crystal; space group; theory; remark; E_f [eV per atom]
Nb1 Sc1 Si1; P4/nmm, tetragonal; BLYP; doubtful: it includes the strain energy of another functional's geometry; -0.5